Calculated properties

Q: What does PBEsol on HSE06 geometries give for In_Sn–In_Sn in tetragonal rutile SnO2 (charge +1, spin 3/2, about C1 symmetry, nucleus: Sn with 6 O at 2.01 to 2.16 Å, 5.17 Å from the atom with the most spin) (remark: a lower, rearranged state exists; a state with opposed spins is lower; the ground state is unsure; not a gapped ground state in this method; the isotropic part lacks core polarization)?
A: The isotropic ¹¹⁹Sn hyperfine coupling a is 54.2 MHz and the axial ¹¹⁹Sn hyperfine coupling b (A∥ = a + 2b) is 1.33 MHz.